Simulation summary

Compound & Symmetry & Case & Functional & Remark & Result \\
\hline
Ni5Ta & C2/m & - & GGA-PBEsol & - & lowest ω_opt(Γ) (< 0 if imaginary) 147.8 cm-1 \\
CsRbSn2O3 & R-3m & at 1.5 GPa & r²SCAN & doubtful & εs 8.6 \\
LaYZn2In2 & P-3m1 & - & mBEEF & - & calculated band gap Eg 0.00 eV \\
SnZn2Te2Se2 & P2 & pressure: 2 GPa & PET-MAD-S 1.6 (machine-learned potential) & - & lowest ω_opt(Γ) (< 0 if imaginary) 54.19 cm-1 \\